Calculated properties

We ran r²SCAN+D3(BJ)-ATM on ScZrZn6 (P-6m2, #187) and found that its electronic DOS in a window of about ±0.2 eV centered on the Fermi energy is 0.363 states/eV per atom.

When Pt4SiGe3 (Pm, #6) is calculated with PET-OMAD-S (machine-learned potential), the bulk modulus K is 166 GPa.

We ran GGA-PBEsol on CsLaS2 (P6_3/mmc, #194) and found that its isotropic shear modulus μ (Hill approximation) is 21.07 GPa, its Hill Young's modulus EH is 53.76 GPa, its second-order elastic constant C11 is 71.00 GPa, its second-order elastic constant C12 is 27.34 GPa and its second-order elastic constant C13 is 24.14 GPa.

When BaMg2AsBi (P3m1) is calculated with PET-MAD-S 1.6 (machine-learned potential), the volume is 30.6 Å³/atom.